formula & space group & functional & result \\
\hline
monoclinic scandium oxyfluoride & P2$_{1}$/c & DFT-r2SCAN & c-axis hole effective mass 0.78 m_0; hole effective mass along the b axis 2.7 m_0 \\
Cd3TeS2 & Fdd2 & r2SCAN+rVV10 & c-axis hole effective mass 0.69 m_0; hole effective mass along [100] 0.69 m_0; hole effective mass along the b axis 1.9 m_0 \\
C$_{20}$H$_{8}$F$_{6}$O$_{6}$ & P$\bar{1}$ & r2SCAN+rVV10 & hole eff. mass (22° from [110]) 0.98 m_0; m*$_{h}$ (∥ [1$\bar{1}$0]) 2.8 m_0 \\
Ge4Te3Se & R3m & r2SCAN+rVV10 & ab-plane hole mass 0.19 m_0; c-axis hole effective mass 0.22 m_0 \\
CsTl2MnCl5 & I4/mcm & r2SCAN+U+rVV10 & ab-plane hole mass 0.93 m_0; c-axis hole effective mass 26 m_0 \\
Ra$_{2}$Se$_{3}$Sr & P$\bar{3}$m1 & r2SCAN+rVV10 & ab-plane hole mass 0.98 m_0; c-axis hole effective mass 1.0 m_0 \\
K3Sr2Cl7 & I4/mmm & r2SCAN+rVV10 & ab-plane hole mass 6.2 m_0; c-axis hole effective mass 38 m_0 \\
AgF$_{6}$Mn & I4/mmm & r2SCAN+U & ab-plane hole mass 2.7 m_0; c-axis hole effective mass 0.40 m_0 \\